r2SCAN+rVV10 run on α-cristobalite SiO2(101) with 4.9 single silanols per nm², gain peak (mostly the symmetric O-C stretch of CH bonded to two O) in the infrared difference spectrum (after less before, reacting groups only, field normal to the surface, 20 cm-1 line width) of the step O-HfCl3* + HCOOH → O-HfCl2(O2CH)* + HCl (earlier: HfCl4 binds at O-H and loses Cl as HCl), 1.6 nm² cell (remark: not checked against measurements; the product may have lower forms) finished: increase in IIR per cell, reported as one line of the same peak amplitude = 13 km/mol
r2SCAN+rVV10 run on Ru(0001) surface with a (2×2) overlayer of O in hcp hollows at 0.25 ML coverage, gain peak (mostly the rock of CH3 bonded to N; the 2nd highest in wavenumber of 3 such) in the infrared difference spectrum (after less before, reacting groups only, field normal to the surface, 20 cm-1 line width) of the step Ti(NMe2)4 → Ti(NMe2)3* + NMe2*, in-plane cell area of 1.0 nm² (remark: not checked against measurements; the product may have lower forms) finished: increase in IIR per cell, reported as one line of the same peak amplitude = 2.3 km/mol
r2SCAN+rVV10 run on amorphous InGaZnO4 with 6.9 OH per nm², gain peak (mostly the bend of OH bonded to Si) in the infrared difference spectrum (after less before, reacting groups only, field normal to the surface, 20 cm-1 line width) of the step O-SiH3* + H2O → O-SiH2(OH)* + H2 (earlier: SiH3(NiPr2) binds at O-H and loses NiPr2 as HNiPr2), 1.2 nm² cell (remark: not checked against measurements; one small patch, and a learned potential made the glass; the product may have lower forms) finished: increase in IIR per cell, reported as one line of the same peak amplitude = 4.1 km/mol
r2SCAN+rVV10 run on Si(100)-(2×1), with one H on each dimer atom, gain peak (mostly the symmetric C-H stretch of CH3 bonded to O) in the infrared difference spectrum (after less before, reacting groups only, field normal to the surface, 20 cm-1 line width) of the step Si-H* + Hf(OMe)4 → Si-Hf(OMe)3* + MeOH, 1.2 nm² cell (remark: not checked against measurements; the product may have lower forms) finished: increase in IIR per cell, reported as one line of the same peak amplitude = 49 km/mol
r2SCAN+rVV10 run on bare tungsten (110) substrate, gain peak (mostly the symmetric C-H stretch of CH2 bonded to C and Ru) in the infrared difference spectrum (after less before, reacting groups only, field normal to the surface, 20 cm-1 line width) of the step Ru(dmbd)(CO)3 → Ru(dmbd)(CO)2* + CO* (dmbd = 2,3-dimethylbutadiene), in-plane cell area of 1.1 nm² (remark: not checked against measurements; the product may have lower forms) finished: increase in IIR per cell, reported as one line of the same peak amplitude = 7.0 km/mol
r2SCAN+rVV10 run on bare copper (110) substrate, gain peak (mostly the antisymmetric C-H stretch of CH3 bonded to Si; the higher in wavenumber of 2 such) in the infrared difference spectrum (after less before, reacting groups only, field normal to the surface, 20 cm-1 line width) of the step SiMe3(NMe2) → SiMe3* + NMe2*, in-plane cell area of 1.1 nm² (remark: not checked against measurements; the product may have lower forms) finished: increase in IIR per cell, reported as one line of the same peak amplitude = 3.1 km/mol
r2SCAN+rVV10 run on GaN(10-10) with 1 ML NH2 atop surface Ga and 1 ML H atop surface N (one per site), gain peak (mostly the antisymmetric deformation of CH3 bonded to Si) in the infrared difference spectrum (after less before, reacting groups only, field normal to the surface, 20 cm-1 line width) of the step N-H* + SiMe3(NMe2) → N-SiMe3* + HNMe2, in-plane cell area of 1.0 nm² (remark: not checked against measurements; the product may have lower forms) finished: increase in IIR per cell, reported as one line of the same peak amplitude = 9.5 km/mol
r2SCAN+rVV10 run on O-terminated TiN(111) (a full O layer at the next N sites) with H on 1/3 of the O atoms, gain peak (mostly the antisymmetric C-H stretch of CH3 bonded to Si) in the infrared difference spectrum (after less before, reacting groups only, field normal to the surface, 20 cm-1 line width) of the step O-H* + SiMe3(NMe2) → O-SiMe3* + HNMe2, in-plane cell area of 0.9 nm² (remark: not checked against measurements; an idealized termination; the product may have lower forms) finished: increase in IIR per cell, reported as one line of the same peak amplitude = 6.0 km/mol